Task: estimate the PBEsol result for ordered Cd0.5Zn0.5SiO3 (R3) ((0001) plane strained biaxially by +4.5%, remaining dimensions unchanged).
Answer: average electron effective mass 0.27 m_e

Task: estimate the PBEsol result for Ga2BP3 (Imm2) (under 10 GPa).
Answer: average electron effective mass 0.32 m_e

Q: What does PBE give for LiBiTiSnO6 (R3) (+2.25% [11-20] uniaxial strain)?
A: The average electron effective mass is 1.78 m_e.

Task: estimate the PBE result for an atomically thin sheet of YInTe2Cl2 (in-plane strain: +2.4%, biaxial).
Answer: average electron effective mass 0.83 m_e